Computed values

| compound | system | theory | remark | core-level Ni 2p3/2 binding-energy shift (relative to the substrate's own line) [eV] | final-state (screening) part of the Ni 2p3/2 shift (relative to the substrate's own line) [eV] |
|---|---|---|---|---|---|
| pristine (010) facet of Pnma NiSi (smallest lattice constant b) | surface Ni atom (bonded to 4 Si, and to 2 C of the adsorbate; 0.2 Å above the adsorbate-free surface's top heavy atom) beside intact adsorbed CoCp(CO)2, surface coverage 0.89 nm⁻² | r²SCAN ΔSCF on r²SCAN+rVV10 geometries | its lab check passed, but had no case like this; the thin slab distorts; the surface is metastable, as it has a lower form; partly dissociated, with a bond stretched by over 18% | -0.58 | -0.01 |